Calculated properties

PET-MAD-S 1.6 (machine-learned potential) predicts that Cd2Hg2SSe3 (R3m) has a polycrystalline shear modulus in the Voigt-Reuss-Hill approximation of 13.72 GPa, a Young's modulus (Voigt–Reuss–Hill average) of 37.72 GPa, an elastic stiffness c11 of 73.05 GPa, an elastic stiffness c12 of 40.00 GPa, an elastic stiffness c13 of 36.50 GPa and an elastic stiffness c33 of 78.27 GPa.
MACE-MPA-0 (machine-learned potential) gives C3Cr5Ga2 (R-3m) a polycrystalline shear modulus in the Voigt-Reuss-Hill approximation of 86.04 GPa, a Young's modulus (Voigt–Reuss–Hill average) of 223.2 GPa, an elastic stiffness c11 of 313.7 GPa, an elastic stiffness c12 of 106.2 GPa, an elastic stiffness c13 of 129.0 GPa and an elastic stiffness c33 of 292.9 GPa.